Calculated properties

Crystal	Space group	Method	Theoretical E_onset − Eg [eV]	Photon energy hν at the 10 per micron onset of direct absorption [eV]	η_max of an ideal 0.5 μm thick solar cell (direct transitions only) [%]
NaCeCu2Cl8	P-1	r²SCAN+U shifted to the HSE06 gap	0.12	0.98	24.4